rVV10 gives trigonal Al2Mg2S2Se3 in P-3m1 (-1.5% uniaxial strain along [1-100]) a volume of 22.5 Å³ per atom. r2SCAN meta-GGA gives NbPd5Zn in P4/mmm a density of states within about 0.2 eV of the Fermi level of 0.181 states/eV per atom. HSE06 hybrid DFT gives hexagonal GaHf2B6 in P6/mmm a density of states within about 0.2 eV of the Fermi level of 0.160 states/eV per atom, a shear modulus (Hill average) of 144.2 GPa, a Young's modulus (Hill average) of 348.5 GPa, an elastic constant C11 of 468.8 GPa, an elastic constant C12 of 163.2 GPa and an elastic constant C13 of 102.1 GPa. HSE06 hybrid DFT predicts that orthorhombic AlNiMo in Imma has a density of states within about 0.2 eV of the Fermi level of 0.350 states/eV per atom. MACE-MPA-0 (machine-learned potential) predicts that Y2SeS in R3m has a volume of 23.1 Å³ per atom. GW (G₀W₀@HSE06) gives trigonal ScCsSe2 in P-3m1 a computed smallest direct gap of 3.177 eV. PET-OMat-S (machine-learned potential) gives hexagonal NbTiCAs in P-6m2 a formation energy of -0.80 eV per atom. r2SCAN meta-GGA predicts that orthorhombic TiSrSi2O7 in Cmcm has a lattice constant a of 5.351 Å, a lattice constant b of 14.46 Å, a lattice constant c of 7.083 Å, a density of 3.680 g/cm³, a mean distance to the nearest neighbour of 1.714 Å and a shortest distance from O to its first shell of neighbours of 1.589 Å. optB88-vdW gives triclinic Sn2Ca3GeTe6 in P1 an energy of mixing from CaGeTe2 and CaSnTe2 in the Pm structure of 0.924 meV/atom. r2SCAN meta-GGA gives tetragonal SnMnCa in P4/nmm a net magnetic moment of 0.00 μB per atom. r2SCAN meta-GGA gives V2IrCu in P4/mmm a formation energy of -0.17 eV per atom. r2SCAN meta-GGA predicts that orthorhombic CaAuCsTe2 in Cmme has a hole mass (harmonic mean over directions) of 0.988 m_e.